* Si0.5Ge0.5(100)-(2×1), with one Cl on each dimer atom, etch step (*Ge)(*Si)GeCl2 + H(g) → (*Si)GeHCl2 + *Ge• (H• breaking the Ge-Ge back bond; once the site has reacted with 1 Cl2), at a site with one Ge that starts bonded to Cl at 2.18, Cl at 2.27, Si at 2.44 and Ge at 2.52 Å, whose 2.52 Å bond breaks, 1.22 nm² cell: r2SCAN+rVV10 (remark: includes the strain of a crowded layer; its k-points omit Γ, so the gap may be too wide; one random arrangement of the alloy) slab HOMO energy vs. vacuum before the reaction step -6.28 eV, vacuum-referenced lowest unoccupied eigenvalue of the slab prior to the step -4.85 eV
* (101) face of α-cristobalite (SiO2) bearing 4.9 single silanols (≡Si–OH) per square nanometre, reaction Y-O-H* + Ti(OMe)4 → Y-O-Ti(OMe)3* + MeOH (next cycle's ligand exchange; following O-H* + YCp3 → O-Y(C5H5)2* + CpH and then O-Y(C5H5)2* + H2O → O-Y(C5H5)(OH)* + CpH and then O-Y(C5H5)(OH)* + H2O → O-Y(OH)2* + CpH; the grafted Y is bonded to three O and one OH of the surface), 1.63 nm² surface cell: r2SCAN+rVV10 (remark: a surface group had already gained or lost an atom, unlike in the equation; the reference surface relaxed to a lower form; the starting fragment isn't quite the equation's) slab HOMO energy vs. vacuum before reaction -6.77 eV, lowest unoccupied eigenvalue of the slab prior to the step (E_vac = 0) -1.23 eV, out-of-plane dipole moment change per cell from the starting surface to the transition state (outward positive) 0.07 e Å